With DFT-PBE, we obtain for ordered AlSb0.25As0.75 (P-43m, #215) a volume per atom of 25.1 Å3/atom. Calculations on CdHgZn2S4 (P3m1, #156) (under biaxial strain of -3% in the (0001) plane) with MACE-MPA-0 (machine-learned potential) yield a volume per atom of 22.4 Å3/atom.